formula, symmetry, method, mean distance from S to its 4 nearest neighbours [Å]
orthorhombic ordered Ni5AlSe1.5S0.5, "Amm2, #38", r2SCAN+rVV10, 2.174